DFT results

Calculations on Co₃NiCu₄ [C2] (biaxially strained by +1% in the (100) plane) with EAM (force field) yield an E_strained − E_unstrained of 2.010 meV atom⁻¹ and an average in-plane normal stress (+ tensile, − compressive) of 2.719 GPa.
Calculations on BaSr₂Ru₃O₉ [Cmmm] (biaxially strained by -1.5% in the (100) plane) with SevenNet-l3i5 (machine-learned potential) yield an E_strained − E_unstrained of 4.531 meV atom⁻¹ and an average in-plane normal stress (+ tensile, − compressive) of -3.687 GPa.
With PET-OMAD-S (machine-learned potential), we obtain for ordered Hf₀.₅Zr₀.₅GeO₄ [P422] (biaxially strained by +1.2% in the (001) plane) an E_strained − E_unstrained of 3.771 meV atom⁻¹ and an average in-plane normal stress (+ tensile, − compressive) of 4.931 GPa.
With rigid-ion Morse (force field), we obtain for Ca₂TiSiO₆ [P4/mmm] (+0.5% uniaxial deformation along [110]) an E_strained − E_unstrained of 0.235 meV atom⁻¹ and a uniaxial tensile stress (negative in compression) of 1.419 GPa.
With PBE+D3(BJ), we obtain for GeSi2O6 [C222] (-2.25% uniaxial strain along [001]) an E_strained − E_unstrained of 1.516 meV atom⁻¹ and a uniaxial tensile stress (negative in compression) of -1.420 GPa.
With MACE-MPA-0 (machine-learned potential), we obtain for GeSc2SeTe3 [Imm2] (+3% biaxial strain in the (100) plane) an E_strained − E_unstrained of 12.52 meV atom⁻¹ and an average in-plane normal stress (+ tensile, − compressive) of 2.167 GPa.
With PET-OMat-S (machine-learned potential), we obtain for TaNb3Se6 [Pm] (+2% biaxial strain in the (001) plane) an E_strained − E_unstrained of 4.655 meV atom⁻¹ and an average in-plane normal stress (+ tensile, − compressive) of 1.683 GPa.
With PET-MAD-S 1.6 (machine-learned potential), we obtain for ZrCuHg₂ [F4̄3m] (biaxially strained by +3% in the (001) plane, cell otherwise fixed) an E_strained − E_unstrained of 21.63 meV atom⁻¹ and an average in-plane normal stress (+ tensile, − compressive) of 5.735 GPa.
With r2SCAN, we obtain for GeS [R3m] (biaxially strained by +1.5% in the (0001) plane) (remark: doubtful: it relaxed to a cell whose proportions differ from the given one's by over 8%) an E_strained − E_unstrained of 2.092 meV atom⁻¹ and an average in-plane normal stress (+ tensile, − compressive) of 1.154 GPa.
Calculations on CoTiF₆ [Fm3̄m] (biaxially strained by -4.5% in the (001) plane, cell otherwise fixed) with r2SCAN (remark: not the ground state; doubtful: the cells may be in different spin or electronic states, so their differences needn't come from the stated change) yield an E_strained − E_unstrained of 15.15 meV atom⁻¹.
Calculations on wurtzite GaP (uniaxial ε_[112̄0] = +1%, ε_⊥ = 0) with SevenNet-0+D3(BJ) (machine-learned potential) yield an E_strained − E_unstrained of 0.724 meV atom⁻¹ and a uniaxial tensile stress (negative in compression) of 1.136 GPa.
With PET-OMAD-S (machine-learned potential), we obtain for CsCl-type PdLi [Pm3̄m] (biaxially strained by +2% in the (001) plane, cell otherwise fixed) an E_strained − E_unstrained of 5.250 meV atom⁻¹ and an average in-plane normal stress (+ tensile, − compressive) of 3.146 GPa.
With r2SCAN, we obtain for Ba2YNbO6 [Fm-3m] (-0.75% biaxial strain in the (001) plane) an E_strained − E_unstrained of 2.038 meV atom⁻¹ and an average in-plane normal stress (+ tensile, − compressive) of -2.587 GPa.
With MACE-MPA-0 (machine-learned potential), we obtain for ordered Ge₀.₅Si₀.₅O₂ [C222₁] (biaxially strained by -1% in the (010) plane) an E_strained − E_unstrained of 0.401 meV atom⁻¹ and an average in-plane normal stress (+ tensile, − compressive) of -0.407 GPa.
With MEAM (force field), we obtain for rock-salt TiC [Fm3̄m] (-1% uniaxial deformation along [001]) an E_strained − E_unstrained of 1.695 meV atom⁻¹ and a uniaxial tensile stress (negative in compression) of -5.088 GPa.
Calculations on 19H-SiC [P3m1] (+2.25% biaxial strain in the (11-20) plane, other dimensions held) with Tersoff (force field) yield an E_strained − E_unstrained of 18.10 meV atom⁻¹ and an average in-plane normal stress (+ tensile, − compressive) of 12.54 GPa.
With PBEsol+D3(BJ), we obtain for ordered Hg₀.₅Zn₀.₅Se₀.₅Te₀.₅ [R3m] (biaxially strained by +2.4% in the (0001) plane) an E_strained − E_unstrained of 9.066 meV atom⁻¹ and an average in-plane normal stress (+ tensile, − compressive) of 2.197 GPa.
With PET-OMAD-S (machine-learned potential), we obtain for ordered Zr₀.₅Ti₀.₅O₂ [Cmmm] (biaxially strained by +0.8% in the (100) plane) an E_strained − E_unstrained of 2.270 meV atom⁻¹ and an average in-plane normal stress (+ tensile, − compressive) of 3.908 GPa.
With LDA, we obtain for Si₃Ge₂Sn [P3m1] (uniaxial ε_[11̄00] = +2.25%, ε_⊥ = 0) an E_strained − E_unstrained of 4.377 meV atom⁻¹ and a uniaxial tensile stress (negative in compression) of 3.001 GPa.
With PET-OMat-S (machine-learned potential), we obtain for GeSb₂Te₄ [R3̄m] (biaxially strained by +1.2% in the (0001) plane) an E_strained − E_unstrained of 0.899 meV atom⁻¹ and an average in-plane normal stress (+ tensile, − compressive) of 0.451 GPa.
Calculations on PtPdSi₂ [Pmc2₁] (+1% uniaxial deformation along [001]) with PET-MAD-S 1.6 (machine-learned potential) yield an E_strained − E_unstrained of 0.642 meV atom⁻¹ and a uniaxial tensile stress (negative in compression) of 1.371 GPa.
Calculations on In2CTe [R3m] (+1% biaxial strain in the (0001) plane) with PBE yield an E_strained − E_unstrained of 1.759 meV atom⁻¹ and an average in-plane normal stress (+ tensile, − compressive) of 1.134 GPa.
With PBE+D3(BJ), we obtain for ZrCl₄ [P2/c] (biaxially strained by +2.4% in the (010) plane) an E_strained − E_unstrained of 1.885 meV atom⁻¹ and an average in-plane normal stress (+ tensile, − compressive) of 0.550 GPa.
With PBE, we obtain for ordered ZnS₀.₅Te₀.₅ [P4̄m2] (biaxially strained by -3% in the (001) plane, cell otherwise fixed) an E_strained − E_unstrained of 18.62 meV atom⁻¹ and an average in-plane normal stress (+ tensile, − compressive) of -4.156 GPa.